Simulation summary

Compound, Space group, Case, Method, Remark, Result
ordered AlSe₀.₂₅S₀.₇₅, #8, lattice fixed to that of Ga₄SeS₃, r2SCAN+D3(BJ), without LO-TO splitting, highest Γ-point phonon frequency 493 cm-1
MgTi₃N₂, #194, -, PET-MAD-S 1.6 (machine-learned potential), -, ΔEf -1.36 eV per atom